TaRhCoZn in I-4m2, neutral Co-on-Rh antisite, 32-atom cell by r2SCAN+rVV10 → density of states within about 0.4 eV of the Fermi level 0.384 states/eV per atom